bare Rh(111) slab, surface Rh atom (bonded to 9 Rh, and to C and Si of the adsorbate; 0.2 Å above the adsorbate-free surface's top heavy atom; one of 2 alike) beside reacted SiMe3(NHSiMe3) (split into C4H13NSi2 (on Rh) and 2 × CH3 (on Rh)), coverage 1.01 per nm² by r²SCAN+rVV10 (remark: other products may be lower) => shortest Rh-Rh bond distance 2.63 angstrom, maximum bond distance r_max(Rh–Rh) 2.86 angstrom, Rh–C bond length to the adsorbate 2.14 angstrom, Rh–Si bond length to the adsorbate 2.27 angstrom